Relaxed structures from a DFT study of AlMe2(OiPr) adsorbed on Si(111), with one Cl on each top Si atom

They can include metastable forms and reference structures, such as a clean host or a free molecule. Learned potentials proposed many of the starting structures, and made any amorphous part.

A slab (AlC5Cl9H22OSi54), relaxed in r2SCAN+rVV10 with the first 27 atoms held:
92
Lattice="11.531 0 0 -5.7655 9.9862 0 0 0 35" pbc="T T F"
H 1.921 1.11 5
H 5.765 1.11 5
H 9.609 1.11 5
H 0 4.439 5
H 3.843 4.439 5
H 7.687 4.439 5
H -1.922 7.767 5
H 1.921 7.767 5
H 5.765 7.767 5
Si 1.922 1.11 6.495
Si 5.766 1.11 6.495
Si 9.609 1.11 6.495
Si 0 4.438 6.495
Si 3.844 4.438 6.495
Si 7.687 4.438 6.495
Si -1.922 7.767 6.495
Si 1.922 7.767 6.495
Si 5.766 7.767 6.495
Si 0 0 7.28
Si 3.844 0 7.28
Si 7.687 0 7.28
Si -1.922 3.329 7.28
Si 1.922 3.329 7.28
Si 5.766 3.329 7.28
Si -3.844 6.657 7.28
Si 0 6.657 7.28
Si 3.844 6.657 7.28
Si 3.842 0.001 9.628
Si 7.687 0.001 9.629
Si 11.529 0.001 9.628
Si -1.922 3.328 9.629
Si 1.921 3.329 9.629
Si 5.766 3.329 9.629
Si -3.845 6.658 9.628
Si 0.001 6.657 9.628
Si 3.843 6.658 9.629
Si 0 2.219 10.417
Si 3.843 2.22 10.415
Si 7.687 2.22 10.417
Si -1.922 5.548 10.412
Si 1.923 5.548 10.417
Si 5.766 5.548 10.415
Si -3.846 8.878 10.414
Si -0.001 8.877 10.411
Si 3.843 8.877 10.416
Si 0 2.219 12.774
Si 3.844 2.22 12.77
Si 7.688 2.221 12.773
Si -1.923 5.546 12.766
Si 5.767 5.549 12.77
Si 1.923 5.551 12.773
Si -3.847 8.879 12.77
Si 0.005 8.881 12.765
Si 3.844 8.878 12.772
Si 1.924 1.111 13.545
Si 5.766 1.111 13.541
Si 9.609 1.11 13.546
Si 0 4.44 13.538
Si 3.846 4.439 13.54
Si 7.687 4.44 13.545
Si -1.919 7.769 13.521
Si 1.922 7.77 13.543
Si 5.764 7.767 13.544
Cl 1.928 1.113 15.608
Cl 5.758 1.099 15.601
Cl 9.606 1.106 15.607
Cl -0.012 4.443 15.603
Cl 3.853 4.443 15.603
Cl 7.693 4.447 15.606
Cl -1.956 7.768 15.592
Cl 1.896 7.774 15.602
Cl 5.757 7.762 15.606
H 1.871 5.469 17.454
H -1.804 5.316 17.94
H -1.632 9.716 18.024
H 3.679 7.015 18.118
H -2.943 6.572 18.425
C 1.9 5.853 18.484
O 1.096 7.012 18.547
H 0.055 9.952 18.502
C -1.967 6.133 18.649
Al -0.538 7.463 18.591
H 4.001 5.38 18.723
C -0.851 9.379 18.711
C 3.333 6.241 18.805
H 0.364 4.481 19.156
H 2.013 3.875 19.357
C 1.385 4.767 19.416
H -2.039 5.678 19.642
H -1.184 9.656 19.717
H 3.395 6.633 19.823
H 1.392 5.125 20.449

A slab (AlC5Cl9H22OSi54), relaxed in r2SCAN+rVV10 with the first 27 atoms held:
92
Lattice="11.531 0 0 -5.7655 9.9862 0 0 0 35" pbc="T T F"
H 1.921 1.11 5
H 5.765 1.11 5
H 9.609 1.11 5
H 0 4.439 5
H 3.843 4.439 5
H 7.687 4.439 5
H -1.922 7.767 5
H 1.921 7.767 5
H 5.765 7.767 5
Si 1.922 1.11 6.495
Si 5.766 1.11 6.495
Si 9.609 1.11 6.495
Si 0 4.438 6.495
Si 3.844 4.438 6.495
Si 7.687 4.438 6.495
Si -1.922 7.767 6.495
Si 1.922 7.767 6.495
Si 5.766 7.767 6.495
Si 0 0 7.28
Si 3.844 0 7.28
Si 7.687 0 7.28
Si -1.922 3.329 7.28
Si 1.922 3.329 7.28
Si 5.766 3.329 7.28
Si -3.844 6.657 7.28
Si 0 6.657 7.28
Si 3.844 6.657 7.28
Si 0 0.001 9.628
Si 7.687 0 9.629
Si -1.922 3.328 9.629
Si 1.922 3.328 9.629
Si 5.767 3.328 9.629
Si -3.842 6.657 9.628
Si 0 6.657 9.629
Si 3.845 6.658 9.628
Si -1.921 9.985 9.629
Si 0 2.22 10.416
Si 3.845 2.218 10.414
Si 7.688 2.219 10.419
Si -1.921 5.547 10.416
Si 1.924 5.547 10.413
Si 5.768 5.548 10.414
Si -3.845 8.877 10.413
Si 0.001 8.876 10.418
Si 3.845 8.877 10.414
Si -0.001 2.219 12.771
Si 3.843 2.216 12.769
Si 7.687 2.219 12.776
Si -1.922 5.546 12.772
Si 1.916 5.547 12.768
Si 5.768 5.549 12.769
Si -3.846 8.877 12.768
Si -0.001 8.876 12.774
Si 3.846 8.878 12.769
Si 1.921 1.109 13.541
Si 5.765 1.109 13.546
Si 9.611 1.109 13.545
Si -0.001 4.436 13.547
Si 3.843 4.438 13.526
Si 7.688 4.438 13.546
Si -1.926 7.766 13.537
Si 1.925 7.766 13.536
Si 5.765 7.766 13.544
Cl 1.931 1.117 15.601
Cl 5.762 1.102 15.609
Cl 9.617 1.11 15.607
Cl 3.874 4.434 15.597
Cl 7.695 4.442 15.608
Cl 0.02 4.452 15.606
Cl -1.946 7.767 15.599
Cl 1.945 7.763 15.601
Cl 5.763 7.76 15.605
H 0.028 6.937 17.437
H 3.741 6.984 17.953
H 3.474 2.574 18.12
H -1.811 5.437 18.102
H 1.729 2.415 18.373
H 4.832 5.686 18.441
O 0.776 5.371 18.511
C -0.001 6.549 18.464
Al 2.396 4.873 18.565
C 2.625 2.946 18.7
C 3.866 6.154 18.654
H -2.086 7.071 18.733
C -1.44 6.193 18.796
H 1.575 7.881 19.119
C 0.552 7.617 19.394
H -0.057 8.523 19.352
H 2.807 2.657 19.741
H 3.937 6.596 19.654
H -1.5 5.788 19.809
H 0.553 7.252 20.425

A slab (AlC5Cl9H22OSi54), relaxed in r2SCAN+rVV10 with the first 27 atoms held:
92
Lattice="11.531 0 0 -5.7655 9.9862 0 0 0 35" pbc="T T F"
H 1.921 1.11 5
H 5.765 1.11 5
H 9.609 1.11 5
H 0 4.439 5
H 3.843 4.439 5
H 7.687 4.439 5
H -1.922 7.767 5
H 1.921 7.767 5
H 5.765 7.767 5
Si 1.922 1.11 6.495
Si 5.766 1.11 6.495
Si 9.609 1.11 6.495
Si 0 4.438 6.495
Si 3.844 4.438 6.495
Si 7.687 4.438 6.495
Si -1.922 7.767 6.495
Si 1.922 7.767 6.495
Si 5.766 7.767 6.495
Si 0 0 7.28
Si 3.844 0 7.28
Si 7.687 0 7.28
Si -1.922 3.329 7.28
Si 1.922 3.329 7.28
Si 5.766 3.329 7.28
Si -3.844 6.657 7.28
Si 0 6.657 7.28
Si 3.844 6.657 7.28
Si 0 -0.001 9.629
Si 3.845 0 9.629
Si 7.687 0 9.629
Si -1.922 3.329 9.629
Si 1.922 3.328 9.629
Si 5.765 3.329 9.628
Si -3.843 6.658 9.627
Si 0.001 6.657 9.63
Si 3.844 6.656 9.629
Si 0 2.219 10.414
Si 3.844 2.218 10.416
Si 7.687 2.219 10.414
Si -1.921 5.548 10.415
Si 1.922 5.547 10.418
Si 5.768 5.548 10.414
Si -3.842 8.876 10.415
Si 0.001 8.876 10.418
Si 3.844 8.875 10.413
Si 0.007 2.218 12.769
Si 3.845 2.217 12.772
Si 7.686 2.22 12.769
Si -1.922 5.549 12.77
Si 1.925 5.547 12.774
Si 5.77 5.548 12.768
Si -3.841 8.876 12.77
Si 0.002 8.876 12.776
Si 3.846 8.872 12.768
Si 1.925 1.107 13.546
Si 5.767 1.109 13.546
Si 9.612 1.108 13.524
Si -0.001 4.438 13.536
Si 3.85 4.438 13.537
Si 7.69 4.437 13.544
Si -1.921 7.767 13.545
Si 1.925 7.766 13.546
Si 5.77 7.766 13.54
Cl 1.905 1.114 15.606
Cl 5.761 1.114 15.608
Cl 9.577 1.105 15.595
Cl -0.017 4.435 15.601
Cl 3.871 4.438 15.599
Cl 7.691 4.431 15.605
Cl -1.925 7.77 15.606
Cl 1.93 7.763 15.609
Cl 5.762 7.775 15.601
H 1.905 3.535 17.435
H -1.819 3.583 17.932
H 3.736 2.04 18.138
H 4.239 9.179 18.083
H 8.622 2.296 18.447
H 5.965 9.009 18.435
O 1.146 1.985 18.525
C 1.925 3.162 18.467
Al -0.472 1.486 18.579
C 9.588 2.768 18.649
H 4.009 3.685 18.741
C 5.055 9.546 18.711
C 3.361 2.809 18.816
H 0.345 4.503 19.099
H 1.976 5.149 19.325
C 1.368 4.243 19.38
H 9.519 3.23 19.64
H 4.81 9.258 19.739
H 3.415 2.423 19.837
H 1.364 3.893 20.416

A slab (AlC5Cl9H22OSi54), relaxed in r2SCAN+rVV10 with the first 27 atoms held:
92
Lattice="11.531 0 0 -5.7655 9.9862 0 0 0 35" pbc="T T F"
H 1.921 1.11 5
H 5.765 1.11 5
H 9.609 1.11 5
H 0 4.439 5
H 3.843 4.439 5
H 7.687 4.439 5
H -1.922 7.767 5
H 1.921 7.767 5
H 5.765 7.767 5
Si 1.922 1.11 6.495
Si 5.766 1.11 6.495
Si 9.609 1.11 6.495
Si 0 4.438 6.495
Si 3.844 4.438 6.495
Si 7.687 4.438 6.495
Si -1.922 7.767 6.495
Si 1.922 7.767 6.495
Si 5.766 7.767 6.495
Si 0 0 7.28
Si 3.844 0 7.28
Si 7.687 0 7.28
Si -1.922 3.329 7.28
Si 1.922 3.329 7.28
Si 5.766 3.329 7.28
Si -3.844 6.657 7.28
Si 0 6.657 7.28
Si 3.844 6.657 7.28
Si -0.001 0 9.629
Si 3.842 0 9.629
Si 7.688 0 9.628
Si -1.922 3.329 9.628
Si 1.922 3.329 9.628
Si 5.765 3.329 9.629
Si -3.844 6.659 9.629
Si 0 6.658 9.628
Si 3.845 6.657 9.628
Si 0 2.219 10.415
Si 3.843 2.219 10.416
Si 7.687 2.219 10.415
Si -1.921 5.548 10.412
Si 1.923 5.548 10.413
Si 5.767 5.548 10.416
Si -3.844 8.877 10.418
Si 0 8.878 10.413
Si 3.844 8.875 10.417
Si -0.002 2.217 12.77
Si 3.842 2.218 12.772
Si 7.686 2.218 12.769
Si 1.922 5.549 12.767
Si 5.764 5.548 12.772
Si -1.925 5.552 12.767
Si -3.846 8.878 12.775
Si 0 8.879 12.767
Si 3.843 8.873 12.773
Si 1.92 1.112 13.546
Si 5.765 1.11 13.543
Si 9.607 1.106 13.538
Si -0.003 4.44 13.527
Si 3.842 4.437 13.54
Si 7.688 4.438 13.538
Si -1.92 7.77 13.537
Si 1.918 7.767 13.543
Si 5.765 7.766 13.548
Cl 1.917 1.119 15.609
Cl 5.768 1.112 15.604
Cl 9.608 1.112 15.598
Cl 3.84 4.442 15.602
Cl 7.702 4.44 15.603
Cl 0.03 4.452 15.597
Cl -1.914 7.762 15.597
Cl 1.9 7.765 15.602
Cl 5.767 7.76 15.61
H 1.733 3.99 17.928
H 2.796 6.232 17.896
H 8.91 2.918 18.038
H -3.237 6.377 18.007
H -0.918 2.462 18.148
C -1.695 3.088 18.594
Al -1.183 4.969 18.647
O 0.462 5.389 18.745
H -1.964 7.413 18.667
C 1.663 4.643 18.813
H 3.786 5.077 18.804
C 2.833 5.611 18.792
C -2.449 6.44 18.762
H 9.667 2.711 19.609
H 2.788 6.265 19.666
H -2.953 6.423 19.735
H 0.849 3.067 20.056
H 2.611 3.196 20.119
C 1.684 3.77 20.059
H 1.608 4.397 20.951

A slab (AlC5Cl9H22OSi54), relaxed in r2SCAN+rVV10 with the first 27 atoms held:
92
Lattice="11.531 0 0 -5.7655 9.9862 0 0 0 35" pbc="T T F"
H 1.921 1.11 5
H 5.765 1.11 5
H 9.609 1.11 5
H 0 4.439 5
H 3.843 4.439 5
H 7.687 4.439 5
H -1.922 7.767 5
H 1.921 7.767 5
H 5.765 7.767 5
Si 1.922 1.11 6.495
Si 5.766 1.11 6.495
Si 9.609 1.11 6.495
Si 0 4.438 6.495
Si 3.844 4.438 6.495
Si 7.687 4.438 6.495
Si -1.922 7.767 6.495
Si 1.922 7.767 6.495
Si 5.766 7.767 6.495
Si 0 0 7.28
Si 3.844 0 7.28
Si 7.687 0 7.28
Si -1.922 3.329 7.28
Si 1.922 3.329 7.28
Si 5.766 3.329 7.28
Si -3.844 6.657 7.28
Si 0 6.657 7.28
Si 3.844 6.657 7.28
Si -1.921 3.329 9.628
Si 1.924 3.328 9.628
Si 5.77 3.332 9.63
Si -3.843 6.656 9.627
Si 0.001 6.657 9.629
Si 3.846 6.657 9.628
Si -5.765 9.984 9.627
Si -1.922 9.984 9.629
Si 1.925 9.985 9.63
Si 0.001 2.218 10.412
Si 3.849 2.218 10.409
Si 7.69 2.218 10.418
Si -1.92 5.547 10.415
Si 1.924 5.547 10.413
Si 5.768 5.55 10.421
Si -3.844 8.873 10.414
Si 0.002 8.876 10.415
Si 3.847 8.874 10.419
Si 0.002 2.218 12.766
Si 3.852 2.219 12.762
Si 7.692 2.22 12.775
Si -1.919 5.547 12.771
Si 1.923 5.546 12.768
Si 5.77 5.573 12.776
Si -3.859 8.862 12.766
Si 0.002 8.876 12.771
Si 3.867 8.865 12.773
Si 1.93 1.101 13.51
Si 5.771 1.108 13.54
Si 9.614 1.1 13.535
Si 0.003 4.436 13.542
Si 3.854 4.44 13.524
Si 7.684 4.442 13.537
Si -1.924 7.771 13.533
Si 1.931 7.769 13.527
Si 5.771 7.771 13.623
C 5.769 7.773 15.508
Cl 1.938 1.087 15.578
Cl 5.769 1.107 15.604
Cl 9.633 1.081 15.604
Cl 0.005 4.426 15.606
Cl 3.852 4.435 15.596
Cl 7.682 4.46 15.604
Cl -1.946 7.767 15.599
Cl 1.937 7.758 15.598
H 6.654 7.244 15.869
H 4.868 7.268 15.864
H 5.78 8.804 15.872
H 0.193 1.956 17.717
H 4.147 6.056 18.072
H 2.015 0.321 18.257
H 3.35 7.618 18.326
Cl -3.86 6.789 18.633
Al 5.854 7.866 18.629
C 0.625 1.894 18.715
C 4.152 6.965 18.677
O 5.931 9.541 18.738
H 1.403 2.656 18.804
C 1.196 0.51 18.966
H -0.16 2.109 19.443
H 3.907 6.67 19.701
C 1.738 0.366 20.378
H -3.603 9.358 20.53
H 2.522 1.102 20.569
H 0.934 0.521 21.102

A slab (AlC5Cl9H22OSi54), relaxed in r2SCAN+rVV10 with the first 27 atoms held:
92
Lattice="11.531 0 0 -5.7655 9.9862 0 0 0 35" pbc="T T F"
H 1.921 1.11 5
H 5.765 1.11 5
H 9.609 1.11 5
H 0 4.439 5
H 3.843 4.439 5
H 7.687 4.439 5
H -1.922 7.767 5
H 1.921 7.767 5
H 5.765 7.767 5
Si 1.922 1.11 6.495
Si 5.766 1.11 6.495
Si 9.609 1.11 6.495
Si 0 4.438 6.495
Si 3.844 4.438 6.495
Si 7.687 4.438 6.495
Si -1.922 7.767 6.495
Si 1.922 7.767 6.495
Si 5.766 7.767 6.495
Si 0 0 7.28
Si 3.844 0 7.28
Si 7.687 0 7.28
Si -1.922 3.329 7.28
Si 1.922 3.329 7.28
Si 5.766 3.329 7.28
Si -3.844 6.657 7.28
Si 0 6.657 7.28
Si 3.844 6.657 7.28
Si 0.002 0.001 9.629
Si 3.844 0.002 9.629
Si 7.687 0.001 9.629
Si -1.92 3.329 9.63
Si 1.925 3.33 9.629
Si 5.765 3.329 9.628
Si -3.844 6.656 9.63
Si 0.004 6.656 9.63
Si 3.845 6.657 9.628
Si 0.003 2.22 10.416
Si 3.845 2.219 10.418
Si 7.689 2.219 10.415
Si -1.919 5.549 10.416
Si 1.926 5.547 10.422
Si 5.766 5.547 10.416
Si -3.841 8.876 10.416
Si 0 8.876 10.415
Si 3.846 8.877 10.411
Si 0.003 2.22 12.774
Si 3.846 2.24 12.77
Si 7.688 2.219 12.771
Si -1.917 5.548 12.774
Si 1.949 5.536 12.777
Si 5.746 5.534 12.768
Si -3.842 8.876 12.774
Si 0.001 8.878 12.771
Si 3.845 8.88 12.765
Si 1.932 1.112 13.534
Si 5.761 1.113 13.536
Si 9.611 1.111 13.543
Si 0.012 4.444 13.534
Si 7.684 4.444 13.527
Si -1.919 7.767 13.544
Si 1.924 7.763 13.527
Si 5.765 7.757 13.523
Si 3.849 4.432 13.621
C 3.869 4.424 15.497
Cl 1.937 1.118 15.605
Cl 5.761 1.127 15.603
Cl 9.612 1.111 15.606
Cl 0.021 4.446 15.608
Cl 7.676 4.435 15.601
Cl -1.918 7.766 15.611
Cl 1.94 7.779 15.596
Cl 5.751 7.754 15.597
H 2.98 3.923 15.882
H 4.75 3.89 15.859
H 3.885 5.449 15.875
H 2.181 5.674 17.437
H 7.639 6.622 17.898
H 2.854 3.567 18.549
C 2.507 5.704 18.485
O 3.875 6.074 18.492
Al 5.455 5.533 18.581
Cl 5.875 3.465 18.656
C 6.919 6.782 18.704
H 6.58 7.818 18.657
H 1.909 7.757 18.753
H 1.236 4.062 19.07
C 2.295 4.33 19.093
H 0.642 6.577 19.13
C 1.712 6.781 19.199
H 7.46 6.643 19.644
H 2.628 4.319 20.135
H 1.993 6.822 20.254

A slab (AlC5Cl9H22OSi54), relaxed in r2SCAN+rVV10 with the first 27 atoms held:
92
Lattice="11.531 0 0 -5.7655 9.9862 0 0 0 35" pbc="T T F"
H 1.921 1.11 5
H 5.765 1.11 5
H 9.609 1.11 5
H 0 4.439 5
H 3.843 4.439 5
H 7.687 4.439 5
H -1.922 7.767 5
H 1.921 7.767 5
H 5.765 7.767 5
Si 1.922 1.11 6.495
Si 5.766 1.11 6.495
Si 9.609 1.11 6.495
Si 0 4.438 6.495
Si 3.844 4.438 6.495
Si 7.687 4.438 6.495
Si -1.922 7.767 6.495
Si 1.922 7.767 6.495
Si 5.766 7.767 6.495
Si 0 0 7.28
Si 3.844 0 7.28
Si 7.687 0 7.28
Si -1.922 3.329 7.28
Si 1.922 3.329 7.28
Si 5.766 3.329 7.28
Si -3.844 6.657 7.28
Si 0 6.657 7.28
Si 3.844 6.657 7.28
Si 0 0 9.629
Si 3.844 0.002 9.63
Si 7.687 -0.001 9.627
Si -1.921 3.328 9.629
Si 1.923 3.329 9.628
Si 5.764 3.329 9.628
Si 0.003 6.655 9.63
Si 3.843 6.656 9.627
Si 7.686 6.656 9.63
Si 0.002 2.219 10.416
Si 3.844 2.22 10.418
Si 7.687 2.218 10.411
Si -1.921 5.548 10.414
Si 1.924 5.545 10.42
Si 5.764 5.547 10.415
Si -3.843 8.876 10.416
Si 0.001 8.875 10.412
Si 3.844 8.876 10.412
Si 0.001 2.219 12.773
Si 3.844 2.243 12.772
Si 7.688 2.217 12.765
Si -1.921 5.546 12.771
Si 1.942 5.536 12.774
Si 5.746 5.535 12.767
Si -3.844 8.876 12.774
Si 0.003 8.876 12.767
Si 3.842 8.876 12.766
Si 1.93 1.112 13.532
Si 5.759 1.111 13.526
Si 9.61 1.108 13.54
Si 0.007 4.443 13.534
Si 7.681 4.439 13.523
Si -1.918 7.766 13.534
Si 1.922 7.759 13.533
Si 5.763 7.758 13.526
Si 3.846 4.439 13.619
C 3.865 4.442 15.5
Cl 1.937 1.114 15.604
Cl 5.755 1.117 15.597
Cl 9.607 1.108 15.603
Cl 0.009 4.446 15.604
Cl 7.655 4.428 15.592
Cl 1.936 7.747 15.598
Cl -1.901 7.768 15.6
Cl 5.734 7.756 15.598
H 4.755 3.912 15.848
H 2.979 3.941 15.892
H 3.875 5.472 15.864
H -3.861 6.725 17.364
H -2.244 5.062 18.212
H 3.668 2.864 18.264
H 5.383 2.442 18.419
C 7.632 6.429 18.418
O 6.706 5.359 18.526
Al 5.09 4.95 18.629
Cl 3.613 6.458 18.68
H -1.774 6.698 18.702
C 4.593 3.093 18.797
C -2.529 5.918 18.825
H 6.213 7.982 18.923
H -3.624 8.443 19.14
C -4.339 7.624 19.244
H 4.43 2.832 19.847
H -2.538 5.606 19.872
H 7.133 7.352 20.301

The free adsorbate (AlC5H13O), relaxed in r2SCAN+rVV10:
20
AlC5H13O
Al -1.135 0.904 -0.157
C -1.562 2.729 0.345
H -1.637 3.374 -0.536
H -0.806 3.162 1.002
H -2.528 2.797 0.854
C -2.354 -0.295 -1.092
H -3.038 0.246 -1.751
H -2.981 -0.842 -0.38
H -1.837 -1.047 -1.693
C 1.304 -1.548 1.425
C 1.08 -0.881 0.078
C 2.389 -0.62 -0.647
O 0.41 0.35 0.274
H 1.82 -2.502 1.308
H 0.352 -1.731 1.927
H 1.907 -0.899 2.063
H 0.461 -1.548 -0.543
H 2.206 -0.143 -1.61
H 3.015 0.045 -0.049
H 2.933 -1.551 -0.819
